First-principles data

Ba2ZrTiO6 (Fm-3m), under 6 GPa by PET-OMAD-S+D3(BJ) (machine-learned potential) → enthalpy relative to the Pmm2 structure -20.89 meV/atom
tetragonal FeTe by rev-vdW-DF2 → density of states within about 0.2 eV of the Fermi level 0.724 states/eV per atom, mean Fermi velocity 2.886 10⁵ m/s, spin polarisation near the Fermi level 15.66 %, largest spin moment on one atom 1.967 μB [experiment: ordered moment 2 μB (for Fe, approximate value, slight excess Fe, neutron diffraction)]
Pd3Cu (I4/mmm) by EAM (force field) → shear modulus (Hill average) 49.38 GPa, Young's modulus (Hill average) 135.7 GPa, elastic constant C11 213.2 GPa, elastic constant C12 161.2 GPa, elastic constant C13 161.4 GPa, elastic constant C33 216.3 GPa
CaSrHf2O6 (Pmm2) by DFT (PBE) → computed band gap 3.7 eV